DFT results

With r2SCAN+rVV10, we obtain for the ligand transfer O* + Hacac → O-H* + acac*, which hands acac to a top Y atom (originally bonded to 5 O) on bare bixbyite Y2O3(111) (1.94 nm² cell) a d(O–Y) of the new bond in the product of 2.39 angstrom and a d(H–O) of the new bond in the product of 0.97 angstrom.